DFT results

In6GaB3P4As6 (space group C2) | HSE06 (remark: doubtful: it includes the strain energy of another functional's geometry) | mixing enthalpy with respect to Imm2 In3Ga2P2As3 and Imm2 In3B2P2As3 12.55 meV/atom